r2SCAN meta-GGA run on hexagonal RhCo [#187], nickel incorporated on the cobalt sublattice, site fraction 1/18 finished: density of states within about 0.4 eV of the Fermi level = 0.825 states/eV per atom, spin polarisation near the Fermi level = -41.74 %, net spin moment of the cell = 47.96 μB, largest spin moment on one atom = 2.172 μB
MS2 run on TiW4Ru5 [P4/mmm], Ta substituting for W (site 1 of 2), 25% Ta finished: density of states within about 0.4 eV of the Fermi level = 0.860 states/eV per atom
GGA-PBEsol run on monoclinic RhPtCo3Al10 [#6], neutral missing cobalt atom (next to 8 Al, 1 Co and 1 Rh), periodic cell with 30 atoms finished: density of states within about 0.4 eV of the Fermi level = 0.429 states/eV per atom
GGA-PBE run on Y3ScCu4 [Im-3m], Sr substituting for Sc, 1 in 4 finished: density of states within about 0.4 eV of the Fermi level = 0.752 states/eV per atom
DFT-LDA run on Hf3Rh3SiGe2 [P-6] finished: density of states within about 0.4 eV of the Fermi level = 0.562 states/eV per atom
DFT-LDA run on B2 ruthenium aluminide [#221], neutral missing ruthenium atom, periodic cell with 32 atoms finished: density of states within about 0.4 eV of the Fermi level = 0.746 states/eV per atom
DFT-LDA run on trigonal Hf5Se6Te4 [#156] finished: density of states within about 0.4 eV of the Fermi level = 0.204 states/eV per atom
r2SCAN meta-GGA run on TiV3O8 [Cmmm] finished: density of states within about 0.4 eV of the Fermi level = 0.429 states/eV per atom, spin polarisation near the Fermi level = 99.82 %, largest spin moment on one atom = 0.857 μB
AM05 run on tetragonal SrMg2Ag [#123] finished: density of states within about 0.4 eV of the Fermi level = 0.577 states/eV per atom
GGA-PBEsol run on trigonal B5AlSb6 [#156], tin incorporated on the boron sublattice (site 3 of 5), site fraction 1/20 (remark: doubtful) finished: density of states within about 0.4 eV of the Fermi level = 0.140 states/eV per atom
WC run on orthorhombic TiTa3Mo4 [#35], hafnium incorporated on the molybdenum sublattice (site 4 of 4), dopant: Hf, 12.5% finished: density of states within about 0.4 eV of the Fermi level = 0.945 states/eV per atom
PBE+D3(BJ) run on hexagonal NbWS2Se2 [#187], antimony incorporated on the selenium sublattice, site fraction 1/8 (remark: doubtful) finished: density of states within about 0.4 eV of the Fermi level = 0.518 states/eV per atom
TPSS run on fluorite-type cobalt disilicide [#225], neutral silicon on the cobalt site, periodic cell with 24 atoms finished: density of states within about 0.4 eV of the Fermi level = 0.246 states/eV per atom
r2SCAN meta-GGA run on trigonal TaNbMo2Co8 [#156], chromium incorporated on the molybdenum sublattice (next to 12 Co, 3 Mo and 1 Ta), site fraction 1/6 finished: density of states within about 0.4 eV of the Fermi level = 1.154 states/eV per atom, spin polarisation near the Fermi level = -21.19 %, net spin moment of the cell = 38.02 μB, largest spin moment on one atom = 2.662 μB
GGA-PBE run on tetragonal PbSi3Ge4 [#115], neutral silicon on the germanium site (next to 2 Pb and 2 Si), periodic cell with 32 atoms finished: density of states within about 0.4 eV of the Fermi level = 0.105 states/eV per atom
GGA-PBE run on cubic YPtCu4 [#216], silver incorporated on the copper sublattice, site fraction 1/16 finished: density of states within about 0.4 eV of the Fermi level = 0.483 states/eV per atom